With vdW-DF-cx, we obtain for neutral Se on the Mo site in TiMoSe₄ (#8) (36-atom supercell, elemental reference states) (remark: doubtful: it includes the strain energy of another functional's geometry) a formation energy of 2.99 eV. With r2SCAN+SOC, we obtain for a neutral Ta interstitial in Ta2W2Mo3P7 (P3m1) (56-atom cell) a density of states within about 0.4 eV of the Fermi level of 0.381 states/eV per atom.